DFT results

DFT (r2SCAN) predicts that Y2InAl2 [Cmmm] has a formation energy per atom of -0.57 eV/atom.